With AMSET without the carriers' screening of phonons (r2SCAN's bands fitted to HSE06's, with spin-orbit coupling), we obtain for RbTlIn2Se4 (I422) (temperature: 600, bands: hse06, carriers: electrons, doping: 19) a μ_n at 600 K from AMSET of 8 cm2/V·s, an AMSET electron mobility along the second-best axis at 600 K of 7 cm2/V·s, a relative contribution of polar optical phonons to electron scattering in the pure crystal at 600 K of 97 %, a polar optical phonon scattering rate of electrons in the pure crystal at 600 K of 426.3 per ps, an electron mobility at n = 10¹⁹ cm⁻³ and 600 K (AMSET) of 8 cm2/V·s and an electron conductivity σ_n at 600 K (10¹⁹ electrons/cm³, AMSET) of 13 S/cm. With DFT-HSE06, we obtain for HfSnO₄ (Cmmm, #65) a theoretical lowest direct bandgap of 4.12 eV and a theoretical E_g (with SOC) of 4.12 eV. With r2SCAN+rVV10, we obtain for InGaSe3 (Cm) a volume of 26.8 Å³ per atom. With DFT-r2SCAN, we obtain for ordered Bi₆W₀.₅Mo₁.₅TeO₁₈ (P1, #1) an ε_∞ of 5.97, a lowest zone-centre optical mode frequency of 39 1/cm and a highest optical phonon frequency for q → 0 including the nonanalytic term of 952 1/cm. With r2SCAN+rVV10, we obtain for the (101̄1) surface plane of InSnBi (P6₃/mmc, #194) a γ_surf of 0.52 J/m^2. With DFT-r2SCAN, we obtain for BeCO3 (P4122) a magnetization M of 0.00 μB per atom. Calculations on Sc₁₁Nb₃O₂₄ (P1, #1) with r2SCAN with the gap of HSE06, with independent particles yield a highest principal refractive index n_max (λ → ∞) of 2.14 and an oscillator energy in the single-oscillator model of refractive index dispersion of 8.8 eV. With DFT-PBEsol, we obtain for Rb2Zn2P2Cl (I4/mmm) a bulk modulus K of 33 GPa. With r2SCAN+rVV10, we obtain for the (110) surface of AcMgSb2 (Pbcm) a WF of 4.05 eV. Calculations on Sn₂Te₅ (R3̄m, #166) with vdW-DF-cx yield a magnetization M of 0.00 μB per atom. Calculations on LaAg8Al4 (I4/mcm) with DFT-PBEsol yield an enthalpy of formation of -0.21 eV atom⁻¹. With r2SCAN+rVV10, we obtain for the (202̄1) surface plane of 1T-molybdenum disulphide (remark: perhaps lowered by a distortion) a γ_surf of 0.38 J/m^2.